One Ar atom in glassy CaMgSi<sub>2</sub>O<sub>6</sub> (at one cell's bottleneck, in a ring of 2 Ca, 3 Si and 5 O atoms, centred 1.09 Å from the nearest atom of the undisturbed glass, closest contact Ar to O 2.67 Å) was studied in r2SCAN+rVV10 (remark: a learned potential made the glass; bonds of the glass change; a lower path may be missing), where its hop length equals 3.3 Å, its largest shift in position of a glass atom from before to after the hop equals 1.8 Å, its hopping barrier for that one jump from its shallower minimum, using coarser settings equals 0.88 eV and its single-hop migration barrier from the deeper site (coarser settings) equals 1.19 eV.

In at the Mo(110)/TiN(111) coincidence interface with N-terminated TiN (one solute atom per 0.98 nm², matched at 14:13 surface cells, rotated by 0.8°, TiN strained by 0.2% and -2.7%) was studied in DFT-PBEsol (remark: not checked against measurements; an idealized interface, with no sites tried inside the TiN), where its ΔE<sub>seg</sub> for the most stable segregation site, bulk Mo substitutional reference (negative = attractive) equals -0.40 eV.